At the MACE-MPA-0 (machine-learned potential) level, rhombohedral Hf2Zr2CN3 [R3m, no. 160] shows a ΔHf of -1.6 eV atom⁻¹.

According to DFT (LDA), a two-dimensional crystal of rhombohedral BiSbSeTe2 [R3m, no. 160] (thickness 1 layer) (remark: doubtful: it includes the strain energy of another functional's geometry) has a ΔHf of -0.2 eV atom⁻¹.